| Formula | Space group | Method | Result |
|---|---|---|---|
| NaBaAgHfS4 | P-42c | GGA-PBEsol | directional harmonic mean hole mass ⟨1/mh*⟩⁻¹ 0.791 m0; energy per atom referenced to the I-4 atomic arrangement 8.085 meV/atom |
| HfZr2Se6 | P-31c | optB86b-vdW | directional harmonic mean hole mass ⟨1/mh*⟩⁻¹ 0.244 m0 |